First-principles data

formula, space group, system, functional, remark, result
(001) Nb₃WMo₈ surface, No. 71, 9.5 Å thick film, HSEsol, -, calculated band gap 0.00 eV
La2CuAuIn6, Amm2, -, GGA-PBEsol, -, mean interatomic distance between gold and its 5 nearest neighbouring atoms 2.700 Å
Na₂AgCl₃, No. 139, -, N12-SX, -, calculated minimum direct band gap 4.934 eV; hole effective mass (harmonic mean over directions) 0.718 m_0
V₂WSi₂, No. 127, -, LDA, -, calculated band gap 0.00 eV
Ba₆Pt₂PdAu, No. 146, "neutral vacancy on the Ba sublattice (site 2 of 2), 30-atom host supercell", GGA-PBEsol, -, DOS within ~0.4 eV of EF 0.612 states/eV per atom
Pb₄Cd₃S₇, No. 8, "neutral vacancy on the Cd sublattice (site 3 of 3), 42-atom supercell, referenced to the pure elements", PET-MAD-S 1.6 (machine-learned potential), -, ΔEf 2.00 eV
(100) TiIr₂Ga surface, No. 139, 6.1 Å thick film, r²SCAN+SOC, -, DOS within ~0.2 eV of EF 0.800 states/eV per atom
RhCo3, P63/mmc, -, HSE03, "doubtful: the cells may be in different spin or electronic states, so their differences needn't come from the stated change", DOS within ~0.2 eV of EF 0.577 states/eV per atom; spin polarisation near the Fermi level -58.89 %; maximum spin magnetic moment on a single atom 2.147 Bohr magnetons
Cs2SrMnBr6, P-3m1, "(10-10) surface, 13.3 Å film", r²SCAN, -, E_vac − E_VBM 5.38 eV
Zr2Cr3Si, P63/mmc, "Ti substituting for Cr, 1 in 18", HSE06, -, DOS within ~0.4 eV of EF 0.713 states/eV per atom
(101̄1) Pd₂NiSn₄ surface, No. 166, 14.4 Å thick film, HSE06, doubtful: it includes the strain energy of another functional's geometry, surface energy γ 0.83 J/m²
Ti₇Cu₃Al₄, No. 99, -, LDA, -, DOS within ~0.4 eV of EF 0.979 states/eV per atom